DFT results

compound	space group	system	method	remark	result
GaGeTi(0 1 0) surface	No. 63	-	r2SCAN	-	work function φ 4.16 eV
F6Rb3Y(1 0 1) surface	No. 139	-	r2SCAN	-	specific surface energy 0.04 J/m²
LaRh3Si2	No. 74	-	r2SCAN	-	theoretical density 8.49 g/cc; energy relative to the most stable decomposition products -56 meV per atom; E_coh 6.05 eV per atom; D(E_F) 0.16 per eV per atom
AlGaTe4Zn(1 0 1) surface	No. 82	-	r2SCAN	-	specific surface energy 0.36 J/m²
CHfNZr	No. 160	-	r2SCAN+rVV10	-	incompressibility 260 GPa
Ir3La7	No. 186	-	r2SCAN	-	formation energy per atom -0.64 eV per atom
Cs3GaSe3	No. 14	-	G0W0 with spin-orbit coupling	-	calculated band gap 3.96 eV
Mn2Na4O10Si3	No. 15	-	r2SCAN+U	-	calculated band gap 2.49 eV
AlAu3Sc4(11-20) surface	No. 166	-	r2SCAN+rVV10	-	specific surface energy 1.45 J/m²
La15Ni8O32	No. 8	Ga at an interstitial site	r2SCAN	with the framework broken	Ga binding energy (one added atom) 2.38 eV
CuKTe2	No. 129	-	r2SCAN+rVV10	-	shear modulus 14 GPa; Young modulus 37 GPa
Cs4CaI6	R-3c	-	HSE06	-	calculated band gap 4.90 eV